DFT results

Formula  Space group  System  Functional  Remark  Result  experimental value
Al₂GaN₆Sc₂Y  C2  -  MACE-MPA-0 (machine-learned potential)  -  highest zone-centre vibration of the computed cell 650.5 cm⁻¹; energy of mixing from YSc4GaN6 and YAl4GaN6 in the C2 structure 48.98 meV/atom  -
AgCuNiSn  F-43m  (110) surface, 8.9 Å film  DFT-LDA  -  work function 4.55 eV  -
CGe₂Si₂Sn  P1  -  r²SCAN  -  density of states within about 0.4 eV of the Fermi level 0.127 states/eV per atom  -
Pt₂Si(010) surface  Pnma  3.6 Å thick film  GGA-PBEsol  -  work function 5.23 eV  Pt2Si (I4/mmm): work function = 5.6 eV
FeMn₂SSe₂  P3m1  neutral selenium vacancy (V(Se)) (next to 3 Fe and 3 Mn), 24-atom simulation cell  TPSS  -  density of states within about 0.4 eV of the Fermi level 0.657 states/eV per atom; spin polarisation near the Fermi level -4.30 %; net spin moment of the cell 39.48 μB; largest spin moment on one atom 3.896 μB  -
monoclinic CoGe(100) surface  -  11.3 Å thick film  DFT-LDA  -  density of states within about 0.2 eV of the Fermi level 0.699 states/eV per atom  -
Au₄In₇Sb  Amm2  neutral gold-on-indium antisite (Au(In)) (site 3 of 5), pure-element reservoirs, 24-atom supercell  vdW-DF-cx  doubtful: it includes the strain energy of another functional's geometry  defect formation energy 0.38 eV  -
Cl₆Cs₅Rb  P3̄m1  -  r²SCAN  -  mean electron mass 0.41 electron masses  -
ScInN2  C2/m  (100) surface, 4.8 Å film  GGA-PBEsol  -  work function 3.49 eV  -
rock-salt GaN  -  -  GGA-PBEsol  -  lattice constant a 4.223 Å; density 7.386 g/cm³; mean distance to the nearest neighbour 2.111 Å; shortest distance between two atoms 2.111 Å  GaN (P63mc): density = 6.095 g/cm³
Cd₆S₅Se  P3m1  phosphorus at the selenium position (P(Se)), substitution level 1/4  r²SCAN  -  lattice constant a 4.174 Å; lattice constant c 20.54 Å; mean distance from the doped site to its 4 nearest neighbours 2.517 Å; change in volume per atom -0.521 %  -
GeSb₂SeTe₃  Cm  2D sheet, 2-layer stack  DFT-LDA  doubtful  work function 4.56 eV  -
MoTaW₁₄  I4̄2m  -  GFN1-xTB (tight binding)  -  shear modulus (Hill average) 77.05 GPa; Young's modulus (Hill average) 211.4 GPa; highest zone-centre vibration of the computed cell 405.9 cm⁻¹; energy of mixing from W7Mo and W7Ta in the P-4m2 structure -51.52 meV/atom; Poisson's ratio (Hill average) 0.372  -
ordered Na₀.₅K₀.₅Cl  P4/mmm  -  GGA-PBEsol  -  volume 26.5 Å³ per atom  -
Ga3PSb2  I-4m2  (100) surface, 8.5 Å film  r2SCAN+D3(BJ)  doubtful: it includes the strain energy of another functional's geometry  surface energy 0.72 J/m²  -
PdPtSi₂  P2₁/m  neutral silicon vacancy (V(Si)) (site 1 of 2), pure-element reservoirs, 32-atom supercell  PET-OMAD-S (machine-learned potential)  -  defect formation energy 1.09 eV  -
Se₄SnTi  P2/m  2D sheet, number of layers: 1  PBE+D3(BJ)  -  energy of formation -0.58 eV per atom  -
SrAl4  I4/mmm  In substituting for Al (4-fold site), 1 in 20  PET-OMat-S (machine-learned potential)  -  substitution energy 0.06 eV  -
HgIrO₃  Cmcm  -  r²SCAN  doubtful  density of states within about 0.4 eV of the Fermi level 0.597 states/eV per atom  -
In3Ga4AlP8  Pm  neutral In vacancy (site 1 of 3), 32-atom cell, from the pure elements  rev-vdW-DF2  doubtful: it includes the strain energy of another functional's geometry  defect formation energy 3.79 eV  -
CSi₃  P4̄m2  phosphorus at the silicon position (P(Si)) (next to 2 C), 4.17% P doping  GFN1-xTB (tight binding)  -  density of states within about 0.4 eV of the Fermi level 0.163 states/eV per atom  -
stishovite (SiO2)  P42/mnm  (001) surface, 4.0 Å film  revPBE  -  ionization potential 6.89 eV  SiO2 (amorphous): ionisation energy = 9.4 eV
NiSi  -  slab model of the (001) surface, approximately 9 Å thick, with Ir on the outermost Ni sites  r²SCAN  -  work function 4.90 eV  -
Al₂GaNP₂(100) surface  Imm2  9.0 Å thick film  AM05  doubtful: it includes the strain energy of another functional's geometry  surface energy 0.90 J/m²  -
LiFe6Ge4  R-3m  (0001) surface, 6.4 Å film  GGA-PBEsol  -  mean distance to the nearest neighbour 2.462 Å; distance between the film's outermost nuclei 5.112 Å; shortest distance between two atoms 2.430 Å  -
rock-salt NZr  -  neutral zirconium vacancy (V(Zr)), 32-atom simulation cell  GGA-PBEsol  -  mean outward shift of the defect site's first shell of neighbours 0.060 Å; largest shift of a host atom 0.060 Å  -
Sb4Se3Te3  C2/m  -  r2SCAN+D3(BJ)  doubtful: the gap is so narrow that the bands may be crossed or inverted  computed smallest direct gap 0.144 eV  -
Se₂V  P3̄m1  -  r²SCAN  not the ground state  density of states within about 0.2 eV of the Fermi level 0.423 states/eV per atom; mean Fermi velocity 2.596 10⁵ m/s; spin polarisation near the Fermi level 49.58 %; largest spin moment on one atom 1.157 μB  -
MoN₄Nb₂Ti  P6̄m2  -  r2SCAN+rVV10  -  density of states within about 0.4 eV of the Fermi level 0.444 states/eV per atom  -
MoNb₂S₈W  Pmm2  bismuth at the niobium position (Bi(Nb)) (site 1 of 2), 12.5% Bi doping  rev-vdW-DF2  -  density of states within about 0.4 eV of the Fermi level 0.412 states/eV per atom  -
4H-CdI₂  -  -  PBE+D3(BJ)  -  hole mass (harmonic mean over directions) 0.720 m_e  -
MoSi3C4  P3m1  neutral Si vacancy (site 3 of 3), 32-atom cell  GGA-PBEsol  -  density of states within about 0.4 eV of the Fermi level 0.277 states/eV per atom  -